Calculated properties

| compound | space group | method | remark | result |
|---|---|---|---|---|
| GaCu₂DySr₂O₇ | Ima2 | r2SCAN | - | density-of-states mass of conduction electrons 2.1 m0; effective density of states for electrons at room temperature 7.7e+19 per cm³; energy difference from the first conduction band to the next with the same spin 0.00 eV; m_h 0.58 m0; density-of-states mass m_d* for holes 2.3 m0; valence-band effective DOS at room temperature 8.6e+19 per cm³ |
| Mn₂OsC₆N₆ | P-31m | HSE06 | - | calculated electronic band gap 4.2 eV |
| Ba5CaTe6 | C2/m | r2SCAN | - | r2SCAN-calculated gap in the absence of spin-orbit effects 1.93 eV |
| Ag₅Pd₆V | Cmmm | r2SCAN | - | formation enthalpy -0.1 eV/atom |
| Cu2PdGeSe4 | I-42m | r2SCAN | - | average QTAIM atomic volume of Cu 14.8 Å^3; average QTAIM atomic volume of Pd 21.6 Å^3; average QTAIM atomic volume of Ge 16.6 Å^3; average QTAIM atomic volume of Se 26.5 Å^3 |
| IrRh₂CoO₈ | P2/m | r2SCAN+U | - | ε′(633 nm) 5.0; imaginary part of the dielectric constant at a wavelength of 633 nm 4.4 |
| Cu₂GdLiP₂ | P-3m1 | r2SCAN | - | resistivity–mean free path product along the worst axis 113 ×10⁻¹⁶ Ω m²; charge-current spin polarization P_j 89 % |
| SnZn₂SrGe | I4mm | r2SCAN | - | electric field gradient (EFG) V_zz at strontium nuclei 1.92 ×10²¹ V/m²; EFG asymmetry parameter η at the Sr site 0.00; Sr quadrupolar coupling constant C_Q (absolute value) 14.1 MHz; highest ν_NQR(Sr) 2.36 MHz; electric field gradient (EFG) V_zz at zinc nuclei -2.22 ×10²¹ V/m²; EFG asymmetry parameter η at the Zn site 0.05 |
| CoYCa | Cmcm | r2SCAN | - | d ln M/d ln V 0.55; bulk modulus of elasticity 30.5 GPa |
| NiMnAs | Pnma | r2SCAN | - | PDOS(E_F) of manganese 3d orbitals per eV per atom of Mn 0.13; PDOS(E_F) of nickel 3d orbitals per eV per atom of Ni 0.28; PDOS(E_F) of arsenic 4s orbitals per eV per atom of As 0.030; PDOS(E_F) of arsenic 4p orbitals per eV per atom of As 0.21 |
| Mn₂O₅P | Pnma | r2SCAN+U | - | average QTAIM atomic volume of Mn 9.8 Å^3; average QTAIM atomic volume of P 2.7 Å^3; average QTAIM atomic volume of O 14.7 Å^3 |
| LaTiTaO6 | C2 | r2SCAN | - | electric field gradient (EFG) V_zz at titanium nuclei -2.37 ×10²¹ V/m²; EFG asymmetry parameter η at the Ti site 0.58; Ti quadrupolar coupling constant C_Q (absolute value) 14.1 MHz; highest ν_NQR(Ti) 2.92 MHz; electric field gradient (EFG) V_zz at tantalum nuclei 11.4 ×10²¹ V/m²; EFG asymmetry parameter η at the Ta site 0.82 |
| C12H14Cl2I4N2Pb | P21/c | r2SCAN+rVV10 | - | number of electrons in occupied 2p states per N atom 3.8; nitrogen 2p band centre (filled states only, valence band top at zero) -9.07 eV; number of electrons in occupied 1s states per H atom 0.6; hydrogen 1s band centre (filled states only, valence band top at zero) -7.26 eV; number of electrons in occupied 6s states per Pb atom 2.0; lead 6s band centre (filled states only, valence band top at zero) -6.87 eV |
| CoMnHf₂ | Fm-3m | r2SCAN | - | average QTAIM atomic volume of Hf 14.1 Å^3; average QTAIM atomic volume of Mn 17.0 Å^3; average QTAIM atomic volume of Co 17.0 Å^3 |
| Zn₄CuPd₅ | P4/mmm | r2SCAN | - | formation enthalpy -0.5 eV/atom |
| PdAl3 | Pnma | r2SCAN | - | spectral reflectance R(λ) at 450 nm 62 %; spectral reflectance R(λ) at 550 nm 60 %; spectral reflectance R(λ) at 633 nm 58 %; spectral reflectance R(λ) at 650 nm 58 % |
| GaLiCs₂P₂ | Ibam | r2SCAN+rVV10 | - | phosphorus 3p band centre (filled states only, valence band top at zero) -1.52 eV |
| Al₃Zn₁₃ | Amm2 | r2SCAN | - | calculated electronic band gap 0.0 eV |
| InPd₅Ca₂ | I4/mmm | r2SCAN | - | plasma frequency 3.72 eV; root-mean-square Fermi velocity 6.37 ×10⁵ m/s; bulk resistivity × electron mean free path 24.0 ×10⁻¹⁶ Ω m²; lowest free-carrier plasma energy 3.70 eV; ħω_p (max) 3.73 eV; ρ × λ (best axis) 23.6 ×10⁻¹⁶ Ω m² |
| Ag2CuF6 | P21/c | r2SCAN+U | - | atomic volume 15 Å^3/atom |
| SnPt₆Mn | P4/mmm | r2SCAN | metallic, and in good metals electrons carry most of the heat | bulk/shear modulus ratio 3.13; longitudinal wave velocity 4.21 km/s; S-wave velocity V_S 1.99 km/s; Debye velocity 2.24 km/s; θ_D 267 K; minimal lattice thermal conductivity (k_min) 0.73 W m-1 K-1 |
| C₈H₆O₆Pb | P-1 | r2SCAN+rVV10 | - | effective mass of electrons 4.10 m0 |
| ReTlNa₂Cl₈ | P2/m | r2SCAN+rVV10 | - | effective hole mass m_h parallel to [101] 0.15 m0; m*_h,b 0.27 m0 |
| Au₂CuMg₃ | Cmmm | r2SCAN | - | D(E_F) 0.28 per eV per atom |
| Sc6AgGa3 | P21/m | r2SCAN | - | plasma frequency 1.58 eV; root-mean-square Fermi velocity 1.67 ×10⁵ m/s; bulk resistivity × electron mean free path 36.0 ×10⁻¹⁶ Ω m²; lowest free-carrier plasma energy 1.42 eV; ħω_p (max) 1.78 eV; ρ × λ (best axis) 28.9 ×10⁻¹⁶ Ω m² |
| Pb₄SiO₄Br₄ | P2₁/c | HSE06 | - | calculated electronic band gap 4.0 eV |
| LiPSe2 | Cc | r2SCAN | - | energy above the ground-state hull 71 meV/atom; energy of cohesion 3.10 eV/atom; calculated density 3.71 g/cc |
| Mg2Pd5Au2 | C2/m | r2SCAN | - | ε′(633 nm) -7.8; imaginary part of the dielectric constant at a wavelength of 633 nm 18 |
| RhFeBaO₆ | P312 | r2SCAN+U | - | density-of-states mass of conduction electrons 27 m0; effective density of states for electrons at room temperature 3.4e+21 per cm³; energy difference from the first conduction band to the next with the same spin 0.00 eV; m_h 19 m0; density-of-states mass m_d* for holes 15 m0; valence-band effective DOS at room temperature 1.5e+21 per cm³ |
| PON₉ | P2₁/c | r2SCAN+rVV10 | - | electron effective mass at 2° from the a axis 2.3 m0; effective electron mass in the b direction 9.1 m0; electron effective mass m_e* at 2° from the (001) normal 11 m0 |
| Ta₄SiTe₄ | Pbam | r2SCAN+rVV10 | - | spectral reflectance R(λ) at 450 nm 35 %; spectral reflectance R(λ) at 550 nm 39 %; spectral reflectance R(λ) at 633 nm 43 %; spectral reflectance R(λ) at 650 nm 45 % |
| Rb₂SnO₆H₆ | R-3 | r2SCAN | - | calculated smallest direct gap 4.50 eV; calculated band gap in the presence of spin-orbit coupling 4.50 eV |